Calculated properties

At the PBEsol level, ordered Nb₀.₅Ta₀.₅Al [I4/mmm] shows a density of states within about 0.2 eV of the Fermi level of 0.424 states/eV per atom, a mean Fermi velocity of 5.893 10⁵ m/s, a Drude plasma energy (mean over directions) of 5.460 eV, a Drude plasma energy (in the basal plane) of 4.755 eV, a Drude plasma energy (along c) of 6.649 eV and a resistivity times mean free path, ρλ (mean over directions) of 11.80 10⁻¹⁶ Ω m².
At the PBEsol level, ordered K₁.₂₅Na₀.₇₅O [P4̄3m] (remark: doubtful: the cell and its end members may not have kept one structure) shows an energy of mixing from Na2O and K2O in the Fm-3m structure of 61.83 meV/atom.